Simulation summary

| compound | symmetry | system | method | remark | result |
|---|---|---|---|---|---|
| dissociation of Si(SiH3)F2 into Si(SiH3)F and F in the gas phase | - | - | CCSD(T)//ωB97X-D3(BJ) | not checked against measurements | bond dissociation energy at 0 K 5.38 eV |
| alpha-Al2O3 | R-3c | Sn on Al's site, charge 0, spin 1/2, about C3 symmetry, nucleus: O with 3 Al at 1.85 to 1.97 Å and 1 Sn at 2.21 Å, 2.21 Å from the atom with the most spin, mean of 3 alike | r²SCAN on HSE06 geometries | this charge is never the stable one; in a test radical the isotropic part was over 25% off the all-electron value | ¹⁷O isotropic hyperfine coupling constant -32.3 MHz; oxygen-17 anisotropic hyperfine constant b, defined by A∥ = a + 2b -5.37 MHz |
| amorphous InGaZnO4 | - | O atom (bonded to 2 In and 2 Ga; 3.23 Å from the defect) at an O vacancy (charge +2; the missing O was bonded to 2 In, 1 Ga and 1 Zn; nearest metals Ga at 2.2 Å, Zn at 2.4 Å, In at 2.4 Å, In at 3.0 Å and Zn at 3.4 Å) | r²SCAN | not checked against measurements; a learned potential made the glass; without the cell's charged background, about 0.2 eV higher per unit of positive charge; with the core hole its sign may differ | initial-state ΔBE(O 1s) vs. the O mean in the defect-free film 0.62 eV; initial-state ΔBE(O 1s) vs. the same atom without the defect 0.08 eV |
| interstitial O in amorphous In-Ga-Zn oxide (In:Ga:Zn = 2:1:2) | - | at a site where it rests at charge 0 as a peroxide ion, with O bonded to Zn at 1.94 Å, Zn at 1.95 Å, and O bonded to Ga at 1.90 Å, Zn at 2.10 Å | HSE | a learned potential made the glass; not checked against measurements, and a related check on crystals missed; a single hole may be bound too weakly; one site in one model | effective correlation energy U -1.24 eV |
| quartz (silicon dioxide) | P3221 | missing Si atom, net spin moment: 0 μB for charge -2, 1 μB for charge -3 | DD-r²SCAN | an unsure charge correction | (-2/-3) charge transition level above the VBM 6.81 eV; (-2/-3) charge transition level below the CBM 3.78 eV |
| H_i in amorphous Ga2O3 | - | averaged over samples | DD-PBE0 + transition-state theory with r²SCAN prefactors | a learned potential made the glass; the activation energy is too high, to judge by measurements | log D (base 10, D in cm²/s) for the +1 charge state at 100 °C -19.7; log D (base 10, D in cm²/s) for the +1 charge state at 200 °C -15.8; log D (base 10, D in cm²/s) for the +1 charge state at 300 °C -13.3; log D (base 10, D in cm²/s) for the +1 charge state at 400 °C -11.5 |
| As_2O≡Ga• centre near the interface of Al2O3 on Ga-terminated GaAs(001) | - | 0.8 Å into the GaAs from interface 1, the upper cation-terminated (001) face of GaAs against Al2O3, total charge 0, reaction: Ga-H + H′2 → Ga-H′ + HH′ | r²SCAN+rVV10 | one path at one site in one model; not checked against measurements | FS energy vs. lone neutral passivated center and H2(g) 0.56 eV |
| lone Co ad-atom directly on TiC(100), with no layer in between | - | - | r²SCAN+rVV10 | - | shortest distance to an C atom at the most stable adsorption site 1.98 Å; adsorption height at the most stable site, measured from the clean surface's topmost atom 1.52 Å; Bader charge at the lowest-energy site 0.36 e; adatom local spin magnetic moment, magnitude, by Hirshfeld analysis at the energetically most favourable site 1.79 μ_B |
| T-phase (P42/nmc) Hf0.5Zr0.5O2 (110) film with 8 layers of metal ions and vacuum on both sides | - | indices based on a 3.6 × 3.6 × 5.2 Å unit cell, layered Hf/Zr ordering, 2 adsorbed H2O per face, 26 Å² surface cell | one-shot HSE06 on r²SCAN+rVV10 orbitals and geometries | not checked against measurements; it may have no barrier to the lower form; sensitive to the arrangement of H; only metastable; the k-mesh can miss a band edge | ionisation energy (mean of both faces) 6.70 eV; electron affinity referenced to the mean vacuum level of the two surfaces 0.61 eV; calculated band gap (counting any surface states) 6.09 eV |
| one Sb atom on free-standing pristine hexagonal bilayer SiO2 | - | - | r²SCAN+rVV10 | this method missed its lab check; the top is a crossing of two electronic states | penetration transition-state energy vs. free atom 2.55 eV; energy at the through-sheet saddle point with respect to bulk antimony 5.34 eV |
| the gas-phase dissociation Ru(C2H4)(CO)3⁺ → Ru(CO)3 + C2H4⁺ | - | - | ωB97M-V//ωB97X-D3(BJ) | not checked against measurements; far from the other functionals | energy change on dissociation at 0 K 4.71 eV |
| clean Mo(110) | - | surface Mo atom (bonded to 10 Mo, and to 2 C and Ru of the adsorbate; 0.1 Å above the adsorbate-free surface's top heavy atom) beside intact adsorbed (benzene)(1,3-cyclohexadiene)ruthenium, adsorbed at a surface density of 0.89 × 10¹⁴ per cm² | r²SCAN ΔSCF on r²SCAN+rVV10 geometries | its lab check passed, but had no case like this; partly dissociated, with a bond stretched by over 18% | molybdenum 3d5/2 electron binding energy below the Fermi level after calibration against a single experimental peak 227.95 eV; Mo 3d5/2 chemical shift referenced to the substrate's own Mo 3d5/2 line 0.06 eV; initial-state component of the Mo 3d5/2 binding energy shift with respect to the substrate line 0.20 eV; final-state term of ΔE_B(Mo 3d5/2) relative to the substrate peak -0.14 eV |
| FeCl(CO)2 + Cl⁺ + 2e⁻ channel in the electron ionization of gas-phase FeCl2(CO)2 | - | - | ωB97M-V//ωB97X-D3(BJ) | not checked against measurements; a ground state's spin is unsure | reaction threshold energy from thermochemistry at 0 K 16.46 eV |
| (43-71) twin interface in Ru (hcp) | - | - | GGA-PBEsol | the same calculation in r2SCAN missed its lab check | E_GB 1.918 J m⁻² |
| stack of 5 WS2 monolayers arranged as AbA BcB AbA BaB AbA | - | stacking order: bottom → top, anions: uppercase | r²SCAN+rVV10 | - | distance between neighboring atomic planes at the interface of layers 1 and 2 from the bottom 3.127 Å; distance between neighboring atomic planes at the interface of layers 2 and 3 from the bottom 3.118 Å; distance between neighboring atomic planes at the interface of layers 3 and 4 from the bottom 3.126 Å; distance between neighboring atomic planes at the interface of layers 4 and 5 from the bottom 3.135 Å |
| W2CoB2 | Immm | - | r²SCAN + spin-orbit coupling | not checked against measurements | λ_ep 0.341; transport electron-phonon coupling constant λ_tr along a 0.371; transport electron-phonon coupling constant λ_tr along b 0.391; c-axis transport electron–phonon coupling constant 0.382; ω_log 29.1 meV |